Computed values

According to DD-PBE0 on HSE06 geometries, a complex of a Ga dopant on a Zr site and an O vacancy in monoclinic ZrO2 in P21/c (charge 0, spin 1/2, on the O site with 3 Zr at a mean 2.09 Å, about C1 symmetry, nucleus: Zr with 6 O at 2.04 to 2.26 Å, with the most spin) (remark: hardly checked against measurements for such a metal; this charge is never the stable one; the orbital term is left out, and may be large; the isotropic part lacks core polarization) has a b(⁹¹Zr) (axial hf coupling, A∥ = a + 2b) of -13.1 MHz.